Calculated properties

* the aqueous cleavage of the Si-Si bond of SiH2(NH2)-SiH3 (a cluster model of silicon-rich nitride) by OH⁻, 3 further explicit waters, etchant at 1 mol/L, associative path: PBE0-D3(BJ)/SMD//B3LYP-D4 (remark: this method missed its lab check) ΔG of the product complex vs. separated reactants (25 °C) -78.7 kJ mol⁻¹
* Al-O bond cleavage of cluster Al(OH)2(H2O)-OAl(OH)2(H2O) (modelling Al2O3) by aqueous oxalic acid, 3 further explicit waters, etchant at 1 mol/L, a path on which the metal first binds the new group: ωB97M-V/SMD//B3LYP-D4 (remark: this method missed its lab check; includes the metal's uptake of water; the metal may hold too few waters; forms with a further bridge, which can be much lower, were left out) ΔG of the product complex vs. separated reactants (25 °C) -93.9 kJ mol⁻¹